DFT results

amorphous InGaZnO_x (In/Ga/Zn molar ratio 3/1/1), In atom (bonded to 6 O; 3.81 Å from the defect) at an O vacancy (charge 0; the missing O was bonded to 3 In; nearest metals In at 1.9 Å, In at 1.9 Å, In at 2.0 Å, Ga at 3.5 Å and In at 3.8 Å) / LAK on r2SCAN geometries (remark: such values missed their lab check, which had only other elements; a learned potential made the glass) / ¹¹⁵In C_Q: -138 MHz
a-InGaZnO4, In atom (bonded to 5 O at 2.09 to 2.24 Å), melt-quench model no. 1, without defects / r2SCAN with semicore states (remark: such values missed their lab check, which had only other elements; a learned potential made the glass) / ¹¹⁵In C_Q: 351 MHz
amorphous InGaZnO_x (In/Ga/Zn molar ratio 10/1/1), In atom (bonded to 5 O; 3.70 Å from the defect) at interstitial H (charge -1; as a hydroxyl; nearest metals In at 2.4 Å, In at 2.5 Å, In at 2.6 Å, In at 2.9 Å and In at 3.1 Å) / r2SCAN meta-GGA (remark: such values missed their lab check, which had only other elements; a learned potential made the glass; it may ionize in a larger cell; metals trap two of the electrons, and in HSE06 such forms are almost never as stable as charge +1) / ¹¹⁵In C_Q: 130 MHz / EFG asymmetry parameter η: 0.43
amorphous ternary oxide containing indium and zinc in a mole ratio of 1 to 1, In atom (bonded to 6 O; 2.34 Å from the defect) at an O vacancy (charge +2; the missing O was bonded to 4 In; nearest metals In at 2.1 Å, In at 2.3 Å, In at 2.3 Å, In at 2.6 Å and Zn at 3.0 Å) / LAK on r2SCAN geometries (remark: such values missed their lab check, which had only other elements; a learned potential made the glass) / ¹¹⁵In C_Q: 173 MHz